{"compound": "BaPdLi2", "space_group": "R-3m", "method": "DFT (r2SCAN)", "mass density [g/cm^3]": 4.207, "⟨d_NN⟩ [Å]": 2.807, "lattice parameter a [Å]": 4.523, "lattice parameter c [Å]": 17.22, "average of the 10 shortest interatomic distances from the Li site [Å]": 3.020}
{"compound": "alpha-AlNaO₂", "method": "DFT (r2SCAN)", "mass density [g/cm^3]": 3.638, "⟨d_NN⟩ [Å]": 2.030, "lattice parameter a [Å]": 2.863, "lattice parameter c [Å]": 15.81, "average distance between Na and its 6 nearest neighbours [Å]": 2.325, "observed": "density = 3.61 g/cm³ (α-NaFeO2 type, high-pressure form, synthesised at 110 kbar and 900 C), a = 2.868, c = 15.88 Å (α-NaFeO2 type, high-pressure form, synthesised at 110 kbar and 900 C)"}